First-principles data

PBEsol ΔSCF on r2SCAN+rVV10 geometries gives a surface Hf atom (bonded to 6 O, and to Cl of the adsorbate; 1.8 Å below the adsorbate-free surface's top heavy atom; one of 2 alike) beside intact adsorbed Si(nPr)Cl3 on hydroxylated m-HfO2(-111) slab with 2.3 singly coordinated and 2.3 bridge-bonded OH groups per nm² of surface (θ = 0.76 nm⁻²) (remark: its lab check passed, but had no case like this; its calibration, in a metal, may not carry over; at best metastable, as a reacted form is lower; less sure for a transition metal in a compound) a core-level Hf 4f7/2 binding energy (from the vacuum level of the adsorbate-free surface, calibrated to one measured line) of 21.02 eV.
r2SCAN ΔSCF on r2SCAN+rVV10 geometries gives a Hf atom (in C2H7HfO2S; bonded to 2 O and S, and to 2 O of the surface) of the adsorbed product of the step O-Hf(OMe)3* + H2S → O-Hf(OMe)2(SH)* + MeOH (earlier: Hf(OMe)4 monomer binds at O-H and loses OMe as MeOH) on (101) face of alpha-cristobalite SiO2 carrying 4.9 hydroxyls per square nanometre as single silanols (θ = 0.61 nm⁻²) (remark: its lab check passed, but had no case like this; its calibration, in a metal, may not carry over; the product may have lower forms; less sure for a transition metal in a compound) a core-level Hf 4f7/2 binding energy (from the vacuum level of the adsorbate-free surface, calibrated to one measured line) of 22.20 eV.